Calculated properties

C segregant at the N-terminated Cu(111)/WC-type TaN(0001) coincidence interface, areal solute density 1/0.66 nm⁻², commensurate 4:3 surface cells, θ = 30°, ε(TaN) = -0.6%, -0.6% / RPBE (remark: the same calculation in r2SCAN missed its lab check; an idealized interface, with no sites tried inside the TaN; the fracture surfaces are metastable) / ΔW_sep per solute atom (Rice-Wang), solute on the TaN fracture surface, negative for embrittlement: -0.65 eV
interstitial B at the (131) twin boundary in C54 TiSi2, one impurity atom per 0.73 nm², a being the shortest cell edge and c the longest / RPBE (remark: not checked against measurements) / Rice-Wang embrittlement energy per solute atom, signed negative for embrittlers and positive for cohesion enhancers, solute at its lowest-energy site on either fracture surface: -0.40 eV
interstitial O at the NiAl(110)/Ta-terminated WC-type TaN(0001) interface, areal solute density 1/1.51 nm⁻², commensurate 13:20 surface cells, θ = 16.1°, ε(TaN) = 1.5%, -0.6% / RPBE (remark: the same calculation in r2SCAN missed its lab check; an idealized interface, with no sites tried inside the TaN; the conductor would break within itself first) / ΔW_sep per solute atom (Rice-Wang), solute on the NiAl fracture surface, negative for embrittlement: -0.26 eV
silicon on Ru sites in the RuAl(110) / N-terminated TiN(111) coincidence interface, areal solute density 1/1.64 nm⁻², commensurate 13:21 surface cells, θ = 11.3°, ε(TiN) = 1.7%, -1.2% / RPBE (remark: the same calculation in r2SCAN missed its lab check; an idealized interface, with no sites tried inside the TiN) / ΔW_sep per solute atom (Rice-Wang), solute on the TiN fracture surface, negative for embrittlement: -0.32 eV
interstitial H at the (103)[010] symmetric tilt grain boundary in C11b MoSi2, one solute atom per 0.99 nm² / r²SCAN (remark: not checked against measurements) / Rice-Wang embrittlement energy per solute atom, signed negative for embrittlers and positive for cohesion enhancers, solute at its lowest-energy site on either fracture surface: -1.39 eV / ΔW_sep per unit area with the solute on its preferred fracture surface, at the most stable site: -0.22 J/m2 / free surface segregation energy E_seg (bulk MoSi2 interstitial reference, solute in its lowest-energy site on either fracture surface, exothermic negative): -1.39 eV
P substituting for Mo at the tetragonal MoSi2(110)/Ta-terminated WC-type TaN(0001) coincidence interface, areal solute density 1/0.71 nm⁻², commensurate 4:9 surface cells, θ = 0.1°, ε(TaN) = 2.8%, 2.5% / r²SCAN (remark: this method missed its lab check; an idealized interface, with no sites tried inside the TaN; the host has moments that may be an artifact; the conductor would break within itself first) / ΔW_sep per solute atom (Rice-Wang), solute on the TaN fracture surface, negative for embrittlement: -3.14 eV / ΔW_sep (solute on the TaN fracture surface): -0.71 J/m2
interstitial F at the Al3Sc(111)/Ta-terminated WC-type TaN(0001) interface, areal solute density 1/0.87 nm⁻², commensurate 1:4 surface cells, θ = 0°, ε(TaN) = -1.6%, -1.6% / GGA-PBEsol (remark: the same calculation in r2SCAN missed its lab check; an idealized interface, with no sites tried inside the TaN; the conductor would break within itself first) / ΔW_sep per solute atom (Rice-Wang), solute on the Al3Sc fracture surface, negative for embrittlement: -2.23 eV
Al at the coincidence interface of Ru(0001) with bcc Ta(110), one solute atom per 0.76 nm², matched at 6:5 surface cells, rotated by 19.5°, Ta strained by 0.2% and -1.8% / GGA-PBEsol (remark: the same calculation in r2SCAN missed its lab check; an idealized interface, with no sites tried inside the Ta; the conductor would break within itself first) / Rice-Wang strengthening energy per solute atom (positive = strengthening, negative = embrittling), solute remaining on the Ru surface: -0.85 eV